First-principles data

| Compound | Space group | System | Method | Theoretical band gap [eV] | expt. |
|---|---|---|---|---|---|
| HfTiO4 | Pc | - | r²SCAN0 | 5.48 | HfTiO4 (orthorhombic, Pbcn): optical gap 3.42 eV (film, annealed, indirect allowed transition, XPS Hf:Ti 0.38:0.62, optical absorption) |
| tetragonal Ca4PBiO | I4mm, #107 | (100) biaxial strain, ε = +0.5% | HSE06@PBE | 1.91 | - |
| phenacite-type Ge3N4 | - | (0001) biaxial strain, ε = +1% | HSE06@PBE | 3.01 | - |
| monoclinic H2CdGeO4 | Pm, #6 | -3% biaxial (001) strain at constant perpendicular cell length | HSE06@PBE | 3.46 | - |
| rhombohedral ordered K0.5Na0.5Cl | R-3m, #166 | - | GW (G0W0@PBE) | 7.75 | - |
| antiperovskite Ca3PbO | - | - | PBE0 | 1.04 | - |
| TiTa3O8 | P4/mmm | - | PBE | 0.00 | - |
| α-GaN | - | (11-20) biaxial strain, ε = +3% | GW (G0W0@PBE) | 2.49 | unstrained GaN (hexagonal, P63mc): band gap 3.4 eV |